First-principles data

Calculations on gaseous CoCp(CO)(NCMe)⁻ (doublet, in loosely held pieces, anion of: (acetonitrile)(carbonyl)(cyclopentadienyl)cobalt) with ωB97X-D3(BJ) yield a q_Hirshfeld(Co) of -0.07 e and a Hirshfeld spin on Co of 1.31.
With ωB97X-D3(BJ), we obtain for gaseous CoCp(C2Me2)(CO) (name: (2-butyne)(carbonyl)(cyclopentadienyl)cobalt) a q_Hirshfeld(Co) of 0.04 e, a Hirshfeld charge of the cyclopentadienyl ligand of -0.01 e, a Hirshfeld charge on the 2-butyne ligand of 0.00 e and a net Hirshfeld charge on coordinated CO of -0.03 e.